formula & functional & remark & high-frequency dielectric constant & ε$_{s}$ \\
\hline
Hf$_{0.58}$Zr$_{0.42}$O$_{2}$ glass & r²SCAN+rVV10 & a learned potential made the glass & 4.46 & 20.6 \\